Computed values

A C atom (in C3H8AlO2; bonded to H, O and 2 C) of the adsorbed product of the step O-AlMe(OiPr)* + H2O → O-Al(OH)(OiPr)* + CH4 (earlier: AlMe2(OiPr) monomer binds at O-H and loses Me as CH4) on hydroxylated monoclinic HfO2(-111), with 2.3 terminal OH and 2.3 bridging OH per nm² (coverage 0.76 per nm²) was studied in PBEsol ΔSCF on r2SCAN+rVV10 geometries (remark: its lab check passed, but had no case like this; the product may have lower forms), where its C 1s binding energy (referenced to the vacuum level of the adsorbate-free surface, calibrated to one measured line) equals 291.58 eV.
Within optB86b-vdW on r2SCAN geometries, vacancy-mediated migration of Re in AlRh in Pm3̄m, No. 221 (on Rh's site, paired with a vacancy of Rh, rich limits set by the pure elements or spontaneous vacancies, ignoring other compounds) (remark: the same calculation in r2SCAN missed its lab check; diffusion in real samples may be far faster) is found to have an activation energy of diffusion with equilibrium vacancies, Rh-rich of 6.09 eV and an activation energy of diffusion with equilibrium vacancies, Al-rich of 4.36 eV.
Within HSEsol, Sn on Ga's site next to Zn on Ga's site in beta-Ga2O3 in C2/m (in its lowest form at each charge) (remark: the supercell may bias an open shell's anisotropy; not checked against measurements) is found to have a lowest of the three principal elastic dipole components, charge +1, Fermi level pinned to the VBM (positive = lattice dilation) of 9.3 eV, a middle principal elastic dipole moment at charge +1, Fermi level at VBM (sign convention: positive expands the crystal) of 11.7 eV and a largest eigenvalue of the defect force-dipole tensor at charge +1, with the Fermi level at the valence band edge (positive when the defect expands the lattice) of 12.7 eV.
The reaction 1/2 I2(g) → I(surface) on I adsorbed on clean Ge(100)-p(2×2) with tilted dimers, 1.6 atoms/nm² (1.28 nm² cell) was studied in rev-vdW-DF2//r2SCAN+rVV10 (remark: r2SCAN+rVV10 missed its lab check on metals), where its average reaction energy from zero to this coverage equals -1.48 eV.
A Re(W) center in WN in Pm3̄m, No. 221 was studied in r2SCAN meta-GGA, where its net Bader charge of rhenium equals 1.11 e, its magnetic moment on the Re atom equals 0 μ_B, its V_rel equals -0.9 Å^3 and its closest Re-N contact equals 1.99 Å.
Within HSE06 on r2SCAN geometries, a Ga atom (bonded to 4 O; 2.88 Å from the defect) at interstitial H (charge -1; as H on metal; nearest metals Ga at 1.5 Å, Zn at 2.4 Å, Ga at 2.5 Å, Ga at 2.9 Å and Ga at 3.3 Å) in amorphous oxide of Ga and Zn in the atomic ratio 2:1 (remark: such values missed their lab check; a learned potential made the glass; usually not the lowest form at this charge) is found to have a ⁷¹Ga C_Q of 16.4 MHz.
Within r2SCAN ΔSCF on r2SCAN+rVV10 geometries, a C atom (in C8H13Pt; bonded to 3 H and Pt; C-Pt 2.02 Å) of the adsorbed product of the step Pt(MeCp)Me3 → Pt(MeCp)Me2* + Me* on pristine Rh(111) (coverage 1.01 per nm²) (remark: its lab check passed, but had no case like this; the product may have lower forms) is found to have a binding energy of the C 1s photoemission line (zero at the Fermi level, calibrated using one measured line) of 283.33 eV.
a substrate-free film of 8 cation planes cut parallel to (100) from a halite-type AlN crystal (Fm-3m) (2×2 cell, with 3 H2O taken up on each face per 32 Å² cell) was studied in r2SCAN+rVV10 (remark: not checked against measurements; it may have no barrier to the lower form; only metastable), where its effective coordination number in cation layer 1 from the surface, averaged over both faces equals 5.1, its effective coordination number in cation layer 2 from the surface, averaged over both faces equals 6.0, its effective coordination number in cation layer 3 from the surface, averaged over both faces equals 6.0 and its effective coordination number in cation layer 4 from the surface, averaged over both faces equals 6.0.
The 90 O atoms in amorphous mixed oxide of indium, gallium and zinc in the atomic proportions 2:1:3 (defect-free, quenched sample 6) was studied in r2SCAN meta-GGA (remark: such values missed their lab check; a learned potential made the glass), where its mean abs(C_Q) of O-17 over all sites equals 3.06 MHz, its average absolute nuclear quadrupole coupling constant (C_Q) of ¹⁷O for the 22 sites with 3-fold metal coordination equals 4.63 MHz, its average absolute nuclear quadrupole coupling constant (C_Q) of ¹⁷O for the 65 sites with 4-fold metal coordination equals 2.58 MHz and its average absolute nuclear quadrupole coupling constant (C_Q) of ¹⁷O for the 3 sites with 5-fold metal coordination equals 1.87 MHz.
A C atom (bonded to 3 H and N; one of 4 alike) of intact adsorbed SiMe2(NMe2)2 on bare GaAs(110) surface (coverage 0.74 per nm²) was studied in HSE06 ΔSCF on r2SCAN+rVV10 geometries (remark: not checked against measurements), where its C 1s BE shift referenced to C attached to 3 H and one N in BDMADMS vapor equals -0.11 eV.
The reaction Si-O + HCl → Si-Cl + H-O of one molecule with one Si-O bond in borophosphosilicate glass with three B and two P to 14 Si (modelled as Si28B6P4O75) (at one 1.61 Å bond picked as typical, with the attacked Si bonded to 4 O, and the leaving O to 2 Si at an angle of 150° to the bond, at the transition state) was studied in r2SCAN+rVV10 (remark: the glass is a bond-switching model), where its net charge on the attacked Si by Bader partitioning equals 3.23 e, its Bader charge of the leaving oxygen equals -1.53 e, its QTAIM charge of the molecule's Cl atom equals -0.71 e and its AIM charge on the hydrogen atom being transferred equals 0.66 e.
the aqueous cleavage of the Si-P bond of SiH2(OH)-PH2 (a cluster model of phosphorus-doped silicon) by water (helped by H3PO4) (3 further explicit waters, etchant at 1 mol/L, associative path) was studied in PBE0-D3(BJ)/SMD//B3LYP-D4 (remark: this method missed its lab check), where its activation free energy at 25 °C (largest rise from the reactants or any earlier minimum) equals 72.1 kJ/mol and its common logarithm of the transition-state theory (TST) rate per bond per second in 1 molar etchant at 25 °C equals 0.2.
The reaction SiH4(g) → SiH3* + H* (dissociative adsorption; SiH3 goes to the P atom and H to the In atom) at two top atoms that face each other across a trough (bare In and bare P) on InP(110) (clean surface) (1.47 nm² cell) was studied in rev-vdW-DF2//r2SCAN+rVV10 (remark: not checked against measurements), where its reactant Ead (negative for exothermic adsorption) equals -0.32 eV and its energy change on forming the product from the separated reactants equals -0.27 eV.
An O atom (bonded to 2 In and 1 Ga; 3.08 Å from the defect) at interstitial H (charge -1; as a hydroxyl; nearest metals Ga at 2.4 Å, In at 2.6 Å, Ga at 2.8 Å, In at 3.0 Å and In at 3.1 Å) in amorphous oxide of In and Ga in the atomic ratio 2:1 was studied in r2SCAN meta-GGA (remark: such values missed their lab check; a learned potential made the glass; metals trap two of the electrons, and in HSE06 such forms are almost never as stable as charge +1), where its ¹⁷O quadrupolar coupling constant C_Q equals 5.66 MHz and its EFG asymmetry parameter η equals 0.82.
The recoil ejection of AlF from the surface of fluorinated α-Al2O3(0001), with 15.3 bridging F per nm², then modified (O replaced by 2 F: 2.9 per nm²) (kick along the outward normal to the group AlF as a whole, which has 5 Al-F bonds to the surface and whose Al lies 1.35 Å below the highest atom, 1.37 nm² cell at 0 K, one trajectory after a recoil of 6.767 eV, the departing fragment being the kicked atoms with any ligands that hung on them, less any that have broken away) was studied in r2SCAN molecular dynamics (remark: may be off, as the trajectory didn't conserve energy well), where its out-of-plane kinetic energy of the departing fragment at 9.86 fs equals 5.62 eV, its out-of-plane kinetic energy of the departing fragment at 23.16 fs equals 3.16 eV, its out-of-plane kinetic energy of the departing fragment at 38.45 fs equals 1.18 eV, its out-of-plane kinetic energy of the departing fragment at 65.38 fs equals 0.73 eV, its out-of-plane kinetic energy of the departing fragment at 101.28 fs equals 0.46 eV and its out-of-plane kinetic energy of the departing fragment at 128.28 fs equals 0.70 eV.
An ordered monolayer of the amine C8H19N (R-NH2 → RNH2*, R = octyl) on bare Au(111) (4.58 molecules per nm², 1 per cell) was studied in BEEF-vdW on rev-vdW-DF2 geometries (remark: not checked against measurements; without the herringbone reconstruction), where its grafting energy per molecule from the vapour onto the ungrafted surface (favourable when negative) equals -0.71 eV and its work function Φ of the uncoated substrate equals 5.34 eV.
breaking of the silicon-oxygen (Si-O) bond of Si(C₆H₅)(OH)₂-OSiH₃, a cluster model of a low-k film or a silane monolayer, by HF plus H₃O⁺ in water (3 further explicit waters, etchant at 1 mol/L, its parts already together, associative path) was studied in r2SCAN-D4/SMD//B3LYP-D4 (remark: this method missed its lab check), where its activation free energy at 25 °C (largest rise from the reactants or any earlier minimum) equals 50.2 kJ/mol and its log10 of the per-bond transition state theory rate in s⁻¹ at 25 °C with 1 M preformed etchant complex equals 4.0.
Within r2SCAN+rVV10, polar orthorhombic (Pca21) HfO₂ with Ba on 6.25% of the cation sites and Mo on 6.25% of the cation sites (stress-free, one quasi-random Hf28Ba2Mo2O64 cell, uniform polarization reversal through the tetragonal structure) (remark: the tetragonal structure is distorted) is found to have a cell volume per cation at the saddle point of 34.59 Å^3 and a calculated VBM–CBM gap (at the transition state) of 2.37 eV.
An N atom (bonded to 3 Si of the surface) of reacted NF3 (split into N (on Si) and 3 × F (on Si)) on Si(100)-(2×1), with one NH2 and one H on each dimer, and every NH2 on the same side of the row (coverage 0.85 per nm²) was studied in PBEsol ΔSCF on r2SCAN+rVV10 geometries (remark: other products may be lower), where its N 1s binding energy (referenced to the vacuum level of the adsorbate-free surface, calibrated to one measured line) equals 401.41 eV.
VAl3 in I4/mmm (D022 structure, in tension along [001], other stresses relaxed) was studied in r2SCAN meta-GGA (remark: run without spin, though a magnetic state lies lower at the highest stress; past the first instability in r2SCAN), where its ε_trans along [100] at ε_axial = +17.5% equals -1.2 %, its ε_trans along [100] at ε_axial = +20% equals -1.3 %, its ε_trans along [100] at ε_axial = +22.5% equals -1.4 %, its ε_trans along [100] at ε_axial = +25% equals -1.5 %, its ε_trans along [100] at ε_axial = +27.5% equals -1.6 % and its ε_trans along [100] at ε_axial = +30% equals -1.7 %.
Within ωB97X-D3(BJ), the product complex of the gas-phase ligand exchange Ru(acac)2(CO)2 + AlCl3 → Ru(acac)Cl(CO)2 + Al(acac)Cl2 (singlet; acac: acetylacetonate) is found to have a Ru–O distance (bond broken in the reaction) of 4.14 Å, a Mayer bond index of the Ru-O bond that the reaction cleaves of 0.00, an Al–Cl distance (bond broken in the reaction) of 2.69 Å, a Mayer bond index of the Al-Cl bond that the reaction cleaves of 0.34, a distance between the Ru and Cl atoms that become bonded in the reaction of 2.39 Å and a Mayer bond index of the Ru-Cl bond that the reaction creates of 0.67.
Within DFT (PBEsol), the band of the torsion of CH3 bonded to two Mo and Pt (mixed with the symmetric Mo-C stretch of CH3 bonded to two Mo and Pt; one mode per cell) at the reacting site after the step Pt(MeCp)Me3 → Pt(MeCp)Me2* + Me* on bare Mo(110) surface (1.1 nm² cell) (remark: such values missed their lab check in r2SCAN+rVV10; other bonds also changed, which the equation doesn't show; the product may have lower forms) is found to have a harmonic vibrational frequency of 421 cm⁻¹.
Within PBEsol on r2SCAN geometries, an extra Sn atom in amorphous LaAlO3 (charge +1, Fermi level at mid-gap, mean over cells' lowest sites) (remark: not checked against measurements; a learned potential made the glass) is found to have a dissolution energy relative to bulk Sn of 1.44 eV and a solution energy relative to an isolated Sn atom of -2.13 eV.
Within r2SCAN+rVV10 on rescaled rev-vdW-DF2 geometries, one hafnium atom incorporated substitutionally on the silicon sublattice of TiSi₂ (C54 phase) 0.5 Å below the Si/Ti-terminated (131) surface (axes a < b < c, Hf relaxes off the site) (remark: the same calculation in rev-vdW-DF2 missed its lab check on pure metals) is found to have an E_sub (Hf replacing Si, solid Hf and Si as references) of 0.01 eV and a segregation energy relative to the equivalent site 4.6 Å below the surface (negative if this site is favored) of -1.25 eV.